Au4InSi (C2) | DFT (PBEsol) | crystal density 14.18 g/cm³ | nearest-neighbor distance averaged over all atoms 2.539 Å | length of lattice vector a 7.989 Å | lattice constant b 4.962 Å | c-axis lattice parameter 6.598 Å | ∠(a, c) of the conventional cell 123.6 degrees
TiPdSi2 (P21/m), +2.4% shear strain between [001] and [010] | DFT (PBEsol) | nearest-neighbor distance averaged over all atoms 2.418 Å | shortest Ti nearest-neighbour distance 2.554 Å | first-shell Ti bond distance (max.) 2.736 Å
PbCu2 (I4/mmm), in the unit cell of MgCu2 | r2SCAN meta-GGA | electronic density of states near the Fermi level (within about 0.2 eV) 0.363 states/eV per atom | ⟨vF⟩ 9.377 10⁵ m/s
BiP6 (C2/m) | DFT (PBEsol) | crystal density 5.095 g/cm³ | nearest-neighbor distance averaged over all atoms 2.361 Å | length of lattice vector a 10.72 Å | lattice constant b 3.486 Å | c-axis lattice parameter 8.475 Å | ∠(a, c) of the conventional cell 125.7 degrees
NbSe2, sheet, -2.4% biaxial strain in its plane | SevenNet-0 (machine-learned potential) (remark: without LO-TO splitting) | highest Γ-point phonon frequency 278 cm⁻¹
Zr3Ti3In2C2 (Pmmm) | SevenNet-l3i5 (machine-learned potential) | ΔHf -0.60 eV/atom
4H-zinc(II) sulfide | r2SCAN meta-GGA (remark: doubtful: it includes the strain energy of another functional's geometry) | ΔHf -0.98 eV/atom; vs experiment: ZnS (sphalerite, F-43m): formation enthalpy -205.98 kJ/mol (298.15 K)
hafnium tritelluride, 2D slab | DFT (PBEsol) | length of lattice vector a 3.744 Å | lattice constant b 5.906 Å | nearest-neighbor distance averaged over all atoms 2.903 Å | thickness d from the bottommost to the topmost atom 6.768 Å
WReTe4 (P-6m2) | rev-vdW-DF2 | crystal density 9.485 g/cm³ | nearest-neighbor distance averaged over all atoms 2.720 Å | length of lattice vector a 3.600 Å | c-axis lattice parameter 13.74 Å | mean bond length between the W site and its 6 nearest neighbours 2.748 Å
MgHgS2 (P-4m2) | PET-OMat-S (machine-learned potential) | volume per atom 24.9 A^3/atom
TaNb (P21/m) | DFT (PBE) | ΔHf 0.00 eV/atom
ZrW2TiSi4 (Pm) | WC (remark: doubtful: it includes the strain energy of another functional's geometry) | ΔHf -0.41 eV/atom
InScO3 (R3m) | DFT (PBEsol) | volume per atom 12.8 A^3/atom
InAl3As4 (Pm) | DFT-LDA | calculated VBM–CBM gap 1.01 eV
PbSrZrSnO6 (P4/mmm) | DFT (PBEsol) | effective mass of electrons 0.43 mₑ
Pt3Pd (Cmmm), +1% uniaxial strain along [100] | DFT (PBEsol) | electronic density of states near the Fermi level (within about 0.2 eV) 1.816 states/eV per atom | strain energy per atom 0.740 meV atom⁻¹ | tension-positive uniaxial stress 1.585 GPa